With DFT (r2SCAN), we obtain for Ca2Mg2GeSi (space group P4mm, No. 99) a B/G ratio of 1.28, a longitudinal speed of sound of 6.19 km/s, a transverse sound velocity of 3.82 km/s, a Debye-averaged speed of sound of 4.22 km/s, a Debye temperature (ΘD) of 439 K and a minimum lattice thermal conductivity of 0.94 W/mK. With DFT (r2SCAN), we obtain for Ba3CuTe2O9 (space group P-3m1, No. 164) (remark: metallic, and in good metals electrons carry most of the heat) a B/G ratio of 2.78, a longitudinal speed of sound of 5.10 km/s, a transverse sound velocity of 2.52 km/s, a Debye-averaged speed of sound of 2.82 km/s, a Debye temperature (ΘD) of 347 K and a minimum lattice thermal conductivity of 0.96 W/mK.